Crystal; System; Theory; Remark; Result
reaction Ru(cymene)(chd)* → Ru(cyclo[C(CH(CH3)2)CHCHC(CH2)CHCH])(chd)* + H* on Ru(0001); chd: 1,3-cyclohexadiene, cymene: p-cymene; harmonic transition-state theory on rev-vdW-DF2; "this method missed its lab check on barriers; an adsorbate's ring lies on the surface, and has nearly left its metal"; log10 of the backward rate constant in s⁻¹ (300 °C, per site at unit coverages) -14.5
dissociation of adsorbed POF3 into adsorbed PF3 and O on Rh(100); -; harmonic transition-state theory on RPBE//rev-vdW-DF2; -; "log10 of the backward rate constant in s⁻¹ (300 °C, per site at unit coverages) 5.6; log10 of the reaction probability per collision from the gas (300 °C) -7.0"